First-principles data

Calculations on F occupying the oxygen site in a-InGaZnO4 cooled from the melt at 270 K/ps (Fermi level at E_c, μ referenced to ½E[F2] and ½E[O2]) with HSE06 (remark: a learned potential made the glass; not checked against measurements; some of its traps are shallow in r2SCAN, and may ionise in a larger cell) yield a formation energy standard deviation among defect sites, charge -1 of 0.44 eV.